Computed values

B3LYP-D4/C-PCM predicts that the first transition state in the aqueous oxidation of the Si-Si bond of SiF-Si at a corner of a ten-atom cage cut from silicon and capped with H, as on a (111) face (a cluster model of silicon) by H2O2 (3 further explicit waters, etchant at 1 mol/L, multistep oxidation; at this point: Si-O forms and H transfer) has an interatomic distance r(Si-Si) for the bond to the departing group of 2.351 Å, an absolute value of the imaginary frequency of 516 cm-1, a r(Si–O, forming) of 2.011 Å and an angle between the incoming and leaving groups at the reaction center of 91 deg. B3LYP-D4/C-PCM gives the first transition state in the aqueous cleavage of the Si-Si bond of SiH(SiH3)2-SiH3 (a cluster model of silicon) by HF2⁻ (3 further explicit waters, etchant at 1 mol/L, associative path; at this point: Si-F forms and 2 H transfers) an interatomic distance r(Si-Si) for the bond to the departing group of 2.433 Å, an absolute value of the imaginary frequency of 134 cm-1, a r(Si–F, forming) of 2.090 Å and an angle between the incoming and leaving groups at the reaction center of 175 deg. B3LYP-D4/C-PCM predicts that the intermediate in the aqueous cleavage of the Si-Si bond of SiH2-SiH2 in the ring SiH2(SiH2)3 (a cluster model of amorphous silicon) by water (3 further explicit waters, in pure water, direct path with no adduct; at this point: with the bond broken and a new group on the center) has an interatomic distance r(Si-Si) for the bond to the departing group of 4.183 Å, a Si-O bond length (entering group) of 1.685 Å and a new bond–leaving group bond angle of 49 deg. B3LYP-D4/C-PCM gives the first intermediate in the aqueous cleavage of the Si-Si bond of SiH2-SiH2 in the ring SiH2(SiH2)4 (a cluster model of amorphous silicon) by HF2⁻ (3 further explicit waters, etchant at 1 mol/L, associative path; at this point: adduct) an interatomic distance r(Si-Si) for the bond to the departing group of 2.339 Å, a Si-F bond length (entering group) of 1.900 Å and a new bond–leaving group bond angle of 94 deg. B3LYP-D4/C-PCM gives the second transition state in the aqueous cleavage of the Si-Si bond of SiH(SiH3)2-SiH3 (a cluster model of silicon) by OH⁻ with N(CH3)4⁺ (3 further explicit waters, etchant at 1 mol/L, its parts already together, associative path; at this point: Si-Si breaks) an interatomic distance r(Si-Si) for the bond to the departing group of 3.038 Å and an absolute value of the imaginary frequency of 51 cm-1. B3LYP-D4/C-PCM gives the second transition state in the aqueous oxidation of the Si-Si bond of SiH(OH)-Si on an edge of a ten-atom cage cut from silicon and capped with H, as on a (100) face (a cluster model of silicon) by H2O2 (3 further explicit waters, etchant at 1 mol/L, multistep oxidation; at this point: H transfer) an interatomic distance r(Si-Si) for the bond to the departing group of 2.357 Å and an absolute value of the imaginary frequency of 345 cm-1. B3LYP-D4/C-PCM predicts that the first transition state in the aqueous cleavage of the Si-Si bond of SiH(SiH3)2-SiH3 (a cluster model of silicon) by water (3 further explicit waters, in pure water, direct path with no adduct; at this point: Si-O forms, Si-Si breaks and H transfer) has an interatomic distance r(Si-Si) for the bond to the departing group of 3.079 Å, an absolute value of the imaginary frequency of 84 cm-1, a r(Si–O, forming) of 1.718 Å and an angle between the incoming and leaving groups at the reaction center of 80 deg. B3LYP-D4/C-PCM predicts that the second transition state in the aqueous cleavage of the Si-Si bond of Si(SiH3)F2-SiH3 (a cluster model of silicon) by water (helped by NH3) (3 further explicit waters, etchant at 1 mol/L, associative path; at this point: Si-Si breaks and H transfer) has an interatomic distance r(Si-Si) for the bond to the departing group of 3.377 Å and an absolute value of the imaginary frequency of 103 cm-1. B3LYP-D4/C-PCM predicts that the first transition state in the aqueous oxidation of the Si-Si bond of SiH2(OH)-SiH2OH (a cluster model of silicon) by HO2⁻ (3 further explicit waters, etchant at 1 mol/L, multistep oxidation; at this point: Si-O forms) has an interatomic distance r(Si-Si) for the bond to the departing group of 2.347 Å, an absolute value of the imaginary frequency of 64 cm-1, a r(Si–O, forming) of 2.389 Å and an angle between the incoming and leaving groups at the reaction center of 81 deg. B3LYP-D4/C-PCM predicts that the first transition state in the aqueous cleavage of the Si-Si bond of Si(OSiH3)3-SiH3 (a cluster model of silicon under its native oxide) by water (3 further explicit waters, in pure water, associative path; at this point: Si-O forms and 2 H transfers) has an interatomic distance r(Si-Si) for the bond to the departing group of 2.350 Å, an absolute value of the imaginary frequency of 617 cm-1, a r(Si–O, forming) of 1.815 Å and an angle between the incoming and leaving groups at the reaction center of 91 deg. B3LYP-D4/C-PCM predicts that the intermediate in the aqueous oxidation of the Si-Si bond of SiH2F-SiH3 (a cluster model of silicon) by peracetic acid (3 further explicit waters, etchant at 1 mol/L, multistep oxidation; at this point: adduct) has an interatomic distance r(Si-Si) for the bond to the departing group of 2.350 Å, a Si-O bond length (entering group) of 2.051 Å and a new bond–leaving group bond angle of 86 deg. ωB97X-D3(BJ) gives the vapor-phase oxidative addition (OA) step MoCl$_{4}$ + Si$_{2}$H$_{6}$ → Mo(SiH$_{3}$)$_{2}$Cl$_{4}$ a Si···Si separation in the product (cleaved bond) of 2.93 Å, a Si–Si Mayer bond order in the product (cleaved bond) of 0.10, a d(Mo–Si) of the new bond in the product of 2.54 Å, a Mo–Si Mayer bond order in the product (new bond) of 0.83 and a partial charge on the product's molybdenum atom (Hirshfeld scheme) of 0.52 e.